formula & case & method & result \\
\hline
gas-phase protolysis Mo((CH3)3CN)2Cl2 + N2H4 → Mo((CH3)3CN)2(NH2NH)Cl + HCl & - & ωB97X-D3(BJ) & entropy of the singlet transition state for step 2 of 2 relative to the separated reactants at 298 K and 1 bar -165.3 J/(mol K); change in zero-point energy from the free reactants to the transition state of step 2 of 2 on the singlet surface -6.9 kJ mol⁻¹ \\
gas-phase formation of Pt(CH3)F5 and In(CH3)2F from PtF6 and In(CH3)3 via ligand exchange & - & ωB97X-D3(BJ) & S(TS) − S(reactants) at 298 K and 1 bar, triplet path, step 2 of 2, reactants at infinite separation -142.5 J/(mol K); zero-point part of the transition-state enthalpy, triplet route, step 2 of 2, relative to infinitely separated reactants -10.2 kJ mol⁻¹ \\
gas-phase formation of Co(C2H5)(CO)3 and Al(CH2CHCH2)(C2H5)2 from Co(CH2CHCH2)(CO)3 and Al(C2H5)3 via ligand exchange & - & ωB97X-D3(BJ) & entropy of the singlet transition state for step 1 of 2 relative to the separated reactants at 298 K and 1 bar -200.0 J/(mol K); change in zero-point energy from the free reactants to the transition state of step 1 of 2 on the singlet surface 4.7 kJ mol⁻¹ \\
gas-phase protolysis Pt(MeCp)(CH3)2I + HI → Pt(MeCp)(CH3)I2 + CH4 & - & ωB97X-D3(BJ) & entropy of the singlet transition state for step 1 of 2 relative to the separated reactants at 298 K and 1 bar -159.7 J/(mol K); change in zero-point energy from the free reactants to the transition state of step 1 of 2 on the singlet surface 1.1 kJ mol⁻¹ \\
gas-phase formation of IrHCl2 and SiHCl3 from IrCl3 and SiH2Cl2 via ligand exchange & - & ωB97X-D3(BJ) & S(TS) − S(reactants) at 298 K and 1 bar, triplet path, step 2 of 2, reactants at infinite separation -186.8 J/(mol K); zero-point part of the transition-state enthalpy, triplet route, step 2 of 2, relative to infinitely separated reactants 3.2 kJ mol⁻¹ \\
gas-phase formation of Hf(C2H5)2Cl2 and Zn(C2H5)Cl from Hf(C2H5)Cl3 and Zn(C2H5)2 via ligand exchange & - & ωB97X-D3(BJ) & activation entropy on the singlet pathway, T = 298 K, p = 1 bar, separated-reactant reference -201.8 J/(mol K); zero-point energy contribution to the TS enthalpy on the singlet path relative to isolated reactants 2.5 kJ mol⁻¹ \\
gas-phase formation of Hf(CH3O)3Cl and SiH2ClOCH3 from Hf(CH3O)4 and SiH2Cl2 via ligand exchange & - & ωB97X-D3(BJ) & entropy of the singlet transition state for step 2 of 2 relative to the separated reactants at 298 K and 1 bar -187.8 J/(mol K); change in zero-point energy from the free reactants to the transition state of step 2 of 2 on the singlet surface 8.6 kJ mol⁻¹ \\
gas-phase formation of Hf(CH3)I3 and In(CH3)2I from HfI4 and In(CH3)3 via ligand exchange & - & ωB97X-D3(BJ) & entropy of the singlet transition state for step 1 of 2 relative to the separated reactants at 298 K and 1 bar -183.4 J/(mol K); change in zero-point energy from the free reactants to the transition state of step 1 of 2 on the singlet surface 4.3 kJ mol⁻¹ \\
gas-phase ligand exchange Ir(acac)(cod) + TiCl4 → Ir(cod)Cl + Ti(acac)Cl3 & acac: acetylacetonate, cod: 1,5-cyclooctadiene & ωB97X-D3(BJ) & entropy of the singlet transition state for step 1 of 2 relative to the separated reactants at 298 K and 1 bar -192.6 J/(mol K); change in zero-point energy from the free reactants to the transition state of step 1 of 2 on the singlet surface 2.5 kJ mol⁻¹ \\
gas-phase reaction Hf(CH3)2Cp2 + SiCl(OSiH3)3 → Hf(CH3)2CpCl + Si(OSiH3)3(cyclo[CHCHCHCHCH]) & second reactant: a molecular model of a chloride; surface modeled: silica & ωB97X-D3(BJ) & entropy of the singlet transition state for step 2 of 2 relative to the separated reactants at 298 K and 1 bar -229.0 J/(mol K); change in zero-point energy from the free reactants to the transition state of step 2 of 2 on the singlet surface 2.6 kJ mol⁻¹ \\
protonolysis reaction SiCl(NH2)3(g) + NH3(g) → Si(NH2)4(g) + HCl(g) & - & ωB97X-D3(BJ) & entropy of the singlet transition state for step 2 of 2 relative to the separated reactants at 298 K and 1 bar -161.1 J/(mol K); change in zero-point energy from the free reactants to the transition state of step 2 of 2 on the singlet surface -1.1 kJ mol⁻¹ \\